Pd₃Te [I4̄]
functional: r2SCAN
weight gain in the first step of sulfur uptake: 10.8 %

NaCuNi3O8 [R-3m]
functional: r²SCAN+U
ΔHf: -0.90 eV per atom